When the reaction Si2Cl6(g) → Si2Cl5* + Cl* (dissociative adsorption) at two bonded surface atoms (bare Si and bare Si) on Si(110) with all other surface sites terminated by H (cell area 1.25 nm²) is calculated with transition-state theory on HSE06-D3(BJ)//r2SCAN+rVV10 with a ωB97M-V cluster correction (remark: r2SCAN+rVV10 missed its lab check on barriers), the log10(kf/s⁻¹) at 800 °C starting from the adsorbed pre-reaction complex is 10.3 and the log10(kf/s⁻¹) at 1000 °C starting from the adsorbed pre-reaction complex is 10.6.